compound; system; functional; remark; result
amorphous Si₃N₄ with 4.3 × 10¹⁴ F/cm² and 4.3 × 10¹⁴ NH/cm²; reaction F* + BuSH → SBu* + HF (BuSH = butanethiol), cell footprint 1.16 nm², gas pressure set to 10 Pa; transition-state theory on rev-vdW-DF2//r2SCAN+rVV10; "this method missed its lab check on sticking probabilities; its edge-sharing tetrahedra may be unusually reactive; one patch of a glass that a learned potential made; the slab has a lower form"; "Arrhenius activation energy of the reaction from the adsorbed state at 250 °C 1.67 eV; log10 of the rate constant from the adsorbed state in s⁻¹ at 250 °C -4.8; lg(k_rev/s⁻¹), T = 250 °C 5.0; decadic logarithm of the reaction probability per incident molecule at 250 °C -16.5"
the reaction SiH4* → SiH3* + H* on Si-terminated C54-TiSi2(111) precovered with 8.8 Si per nm²; 1.36 nm² cell; rev-vdW-DF2; "this method missed its lab check on clean surfaces' barriers; the clean surface's value is doubtful; it binds differently on the clean surface"; ΔΔE_TS (covered − clean, each vs. gas phase) 1.04 eV
alpha-Al₂O₃; F-for-O substitution, charge state -1, F relaxed off-center, resembling an interstitial–vacancy pair; DFT-r2SCAN; -; off-center displacement of F 1.15 Å
Zr(NEtMe)4 adsorbed on bare cubic TaN(100), distorted; molecular adsorption, coverage 0.65 nm⁻²; vdW-DF2; "the same calculation in r2SCAN+rVV10 missed its lab check; the clean slab has a lower form in this method; the thin slab distorts; the surface is metastable, as it has a lower form"; E_ads (negative for stable adsorption) -2.24 eV